Calculations on the B_Si-V_O associate in sinoite (disilicon dinitride oxide) (charge 0, spin 1/2, about C1 symmetry, nucleus: Si with 3 N at 1.73 to 1.74 Å, with the most spin) with DD-PBE0 on HSE06 geometries (remark: the isotropic part lacks core polarization) yield a ²⁹Si isotropic hyperfine coupling constant of -875 MHz and a b(²⁹Si) (A∥ = a + 2b) of -58.9 MHz.
Calculations on the In_Ga-V_N associate in alpha-gallium nitride (charge +1, atom: N with 3 Ga at 1.92 to 1.94 Å and 1 In at 2.16 Å, 2.2 Å from the defect) with r2SCAN ΔSCF (remark: such values missed their lab check) yield a N 1s XPS chemical shift relative to the defect-free host of 0.07 eV, an initial-state contribution to the N 1s core-level shift relative to the perfect crystal of 0.21 eV and a core-hole screening component of the nitrogen 1s XPS chemical shift vs. the defect-free crystal of -0.14 eV.
With RPBE//rev-vdW-DF2, we obtain for NO on Mo(321) (remark: the same calculation in rev-vdW-DF2 missed its lab check on binding energies; some starts fell apart, so it may be short-lived) an adsorption Gibbs free energy ΔG_ads(T, p) at T = 200 °C and p = 10 Pa, harmonic approximation of -1.68 eV, an adsorption Gibbs free energy ΔG_ads(T, p) at T = 300 °C and p = 10 Pa, harmonic approximation of -1.42 eV and an adsorption Gibbs free energy ΔG_ads(T, p) at T = 400 °C and p = 10 Pa, harmonic approximation of -1.17 eV.
Calculations on the reaction cyclo[C(C(C)(CH2))CHCC(C)CHCH]* → CH2C(C)C(CHC)CHCHCC* on Ru(10-11) with r2SCAN+rVV10//rev-vdW-DF2 (remark: the same calculation in rev-vdW-DF2 missed its lab check) yield an E_a from the adsorbed reactant of 0.56 eV.
Calculations on solid Au2(C10H17N2)2 (C10H17N2 has SMILES CC1(C)CC2CC(C)(C)[N-]C2=N1) (Pbca molecular crystal, 4 f.u. per primitive cell) with rev-vdW-DF2 yield a calculated density of 2.178 g/cm³, a shortest unit-cell edge of 10.744 Å, a middle lattice constant of 11.655 Å and a length of the longest crystallographic axis of 17.641 Å.
Calculations on an O atom (bonded to 2 In and 1 Ga; 3.09 Å from the defect) at an O vacancy holding two H (charge +2; as one H on metal and a hydroxyl; the missing O was bonded to 2 In, 1 Ga and 1 Zn; nearest metals In at 1.6 Å, Ga at 2.4 Å, In at 2.5 Å, Zn at 2.8 Å and In at 3.7 Å) in amorphous phase of In-Ga-Zn-O with 4:1:1 cation stoichiometry with DFT-r2SCAN (remark: such values missed their lab check; a learned potential made the glass) yield a ¹⁷O quadrupolar coupling constant C_Q of 5.26 MHz and an asymmetry parameter of the nuclear quadrupole interaction of 0.21.
Calculations on a 3-atom Co cluster on chlorinated monoclinic HfO2(-111), with 2.3 terminal Cl and 6.9 bridging Cl per nm² (lowest form found, including any reaction with the surface) with r2SCAN+rVV10 (remark: it reacts with the surface, and a lower structure may well be missing) yield a minimum intra-cluster Co-Co bond length of 2.31 Å, a nearest-neighbor distance to a surface O atom of 2.09 Å, a Bader charge transfer from the cluster to the support (positive when the cluster loses electrons) of 0.96 e, a net spin magnetisation of the cluster by Hirshfeld partitioning of 5.2 Bohr magnetons and a cluster adhesion energy referenced to the unrelaxed gas-phase cluster in its supported shape (positive means bound) of 5.14 eV.
Calculations on one Pb atom on free-standing pristine monolayer 1H-TaS2 (where it lands) with rev-vdW-DF2 (remark: the same calculation in r2SCAN+rVV10 missed its lab check) yield a distance from the sheet's mid-plane of 3.39 Å.
With scalar-relativistic r2SCAN, we obtain for an isolated neutral Mn–Mo atom pair (head-on approach along the lowest potential curve found, at the stated c.m. energy) (remark: not checked against measurements) a r_min at 1 eV of 1.664 Å, a r_min at 3 eV of 1.533 Å, a r_min at 10 eV of 1.378 Å, a r_min at 30 eV of 1.207 Å, a r_min at 100 eV of 0.991 Å and a r_min at 300 eV of 0.794 Å.
With HSE06 on r2SCAN geometries, we obtain for an O atom (bonded to 2 In and 1 Ga; 2.67 Å from the defect) at interstitial H (charge -1; as a hydroxyl; nearest metals Zn at 2.3 Å, Ga at 2.3 Å, In at 2.5 Å, Ga at 2.8 Å and In at 2.8 Å) in amorphous InGaZnO4 (cooled at 3 K/ps) (remark: such values missed their lab check; a learned potential made the glass; it may ionize in a larger cell; metals trap two of the electrons, and in HSE06 such forms are almost never as stable as charge +1) a ¹⁷O quadrupolar coupling constant C_Q of 5.24 MHz.
With r2SCAN on r2SCAN+rVV10 geometries, we obtain for an O atom (bonded to H and S) of intact adsorbed MeSO3H on clean Cu(111) surface (adsorbed at an areal density of 1.14/nm²) a Bader charge on O in the ground state of -1.31 e, a final-state Bader charge of O, including the core-hole charge of -0.85 e and a core-hole-induced increase in the adsorbate's Bader electron count (overestimates CT) of 0.49.
Calculations on TiN(100) slab, initially bare, with F surface coverage of 1.4 atoms per square nanometre (lateral cell area of 0.71 nm²) with rev-vdW-DF2//r2SCAN+rVV10 yield a work function Φ of 4.00 eV and a ΔΦ relative to the unmodified surface of 0.81 eV.
With RPBE on r2SCAN+rVV10 geometries, we obtain for a short-circuited Al(111)/wurtzite Al₀.₆₇Sc₀.₃₃N(0001)/Al(111) capacitor (8 cation planes thick, ordered alloy with zigzag chains of the rarer cation, fcc Al strained to fit the film, abrupt single-domain model, with 1/3 O added for each outermost cation at its top interface) (remark: not checked against measurements; an electrode reconstructed; such voltages were far off in lab checks, mostly with the wrong sign) a (φ_n^top − φ_n^bottom)/e at zero displacement field of 0.39 V.
With LAK on r2SCAN geometries, we obtain for an O atom (neighbours Ga at 1.93 Å (which has 5 O), In at 2.04 Å (5 O), In at 2.05 Å (5 O); 2.11 Å from the defect) at an O vacancy (charge +1; the missing O was bonded to 3 In; nearest metals In at 2.0 Å, In at 2.1 Å, In at 2.5 Å, Ga at 3.4 Å and In at 3.4 Å) in amorphous In-Ga mixed oxide with a molar In-to-Ga ratio of 1:1 (remark: not checked against measurements; a learned potential made the glass; this form is never the stable one in HSE06) an oxygen-17 isotropic hyperfine coupling (HFC) of -42.4 MHz, a ¹⁷O hyperfine coupling A_xx (smallest-magnitude principal value) of -34.1 MHz, a ¹⁷O hyperfine coupling A_yy (intermediate-magnitude principal value) of -34.4 MHz and a largest-magnitude principal value of the ¹⁷O hyperfine tensor of -58.7 MHz.
Calculations on Mn_Ga at the (111) CTB in gallium arsenide (GaAs) [F4̄3m] (rotational twin, charge state -1) with DFT-r2SCAN yield a manganese Bader net charge at the nearest site to the fault plane of 0.95 e, a nearest-neighbour distance of Mn at the site closest to the fault plane of 2.491 Å, a manganese Bader net charge away from the fault (bulk-like site) of 0.95 e and a shortest bond length of Mn in the bulk-like region away from the fault of 2.486 Å.
Calculations on an In atom (bonded to 5 O; to 6 O without the defect; 2.24 Å from the defect) at an O vacancy (charge +2; the missing O was bonded to 2 In and 2 Zn; nearest metals In at 2.2 Å, Zn at 2.3 Å, Zn at 2.4 Å, In at 2.5 Å and In at 3.4 Å) in amorphous phase of In-Ga-Zn-O with 4:2:3 cation stoichiometry with LAK on r2SCAN geometries (remark: such values missed their lab check, which had only other elements; a learned potential made the glass) yield a ¹¹⁵In nuclear quadrupole coupling constant (C_Q) of -251 MHz.
With ωB97M-V/C-PCM//B3LYP-D4, we obtain for the reaction Si(GeH₃)(OH)₂-H + F⁻ (Si-H cleavage, aqueous, SiGe cluster model) (plus 3 explicit H2O, etchant conc. 1 M, proceeding associatively) (remark: this method missed its lab check) a relative free energy of the product complex (PC) at 25 °C, with the sum of the isolated reactants set to zero of -71.6 kJ/mol.
With DFT-HSE06, we obtain for Ru on Zn's site in wurtzite ZnO [P63mc] (charge +1, spin 5/2, about C3v symmetry) a spin population summed over all O atoms of 1.13 electrons, a spin population summed over all Ru atoms of 3.79 electrons and a spin population summed over all Zn atoms of 0.08 electrons.
Calculations on intermetallic LiAu₃Sn₄ [P6₃mc] (r2SCAN-optimized geometry) with r2SCAN + Boltzmann transport with a constant mean free path (remark: this method missed its lab check; so anisotropic that a polycrystal's value can lie far from the mean) yield a n_H(295 K) from the magnitude of the mean Hall coefficient of 2.77 ×10²² cm⁻³ and a Hall-effect mobility at 295 K per nm of carrier mean free path of 1.12 cm²/(V s).
Calculations on Pca2₁ Hf₀.₅Zr₀.₅O₂ with 6.25% Si on the cation sites (Hf₁₅Zr₁₅Si₂O₆₄ SQS (one configuration), (001) film, in-plane strain -2% biaxial, single domain, long axis labelled 1, polarization axis labelled 3 with its sense taken from the fluorite parent) with DFT-PBEsol (remark: not checked against measurements) yield a stiffness matrix element C44 of 81 GPa, a stiffness matrix element C55 of 66 GPa and a stiffness matrix element C66 of 117 GPa.
With DD-PBE0 on HSE06 geometries, we obtain for Cu_Si in 4H-silicon carbide [P6₃mc] (4H polytype, charge 0, spin 3/2, on the hexagonal site of Si, about C3v symmetry, nucleus: Si with 4 C at 1.86 to 1.89 Å, 3.09 Å from the atom with the most spin, mean of 6 alike) (remark: the isotropic part lacks core polarization) a ²⁹Si isotropic hyperfine coupling constant of 4.25 MHz and a b(²⁹Si) (A∥ = a + 2b) of -0.55 MHz.
Calculations on 3C-SiC (space group F-43m) with 0.926% of the C atoms replaced by As (4.5×10²⁰ cm⁻³) (neutral dopants on a regular lattice, r2SCAN cell of the dopant-free crystal, SOC off) with LAK on r2SCAN geometries (remark: not checked against measurements) yield an E_F − E_C of 0.262 eV.
Calculations on randomly distributed B_Si substitutional defects in nickel monosilicide (NiSi) [Pnma] (Si-site fraction 12%, overall site fraction 6.2/100) with DFT-PBEsol (remark: a cell changed shape, which a film might not allow) yield a typical d_NN(B–B) of 3.16 Å, a typical distance d(B–Si) to the closest Si atom of 2.45 Å, a typical distance d(B–Ni) to the closest Ni atom of 2.08 Å, a typical d_NN(Si–Si) of 2.59 Å, a typical distance d(Si–Ni) to the closest Ni atom of 2.26 Å and a typical d_NN(Ni–Ni) of 2.56 Å.
Calculations on the aqueous cleavage of the Si-Cl bond of Si(OSiH3)(OH)2-Cl (a cluster model of SiO2 with leftover Cl) by water (in neat water with 3 additional explicit waters, direct route without adduct formation) with ωB97M-V/C-PCM//B3LYP-D4 (remark: this method missed its lab check) yield a Gibbs free energy of the reactant complex relative to the separated reactants at 25 °C of 6.7 kJ/mol, a Gibbs energy of activation Δ‡G at 25 °C referenced to the separated reactants (Si–O bond making, Si–Cl bond breaking, hydrogen transfer) of 41.1 kJ/mol and a relative free energy of the product complex (PC) at 25 °C, with the sum of the isolated reactants set to zero of -15.3 kJ/mol.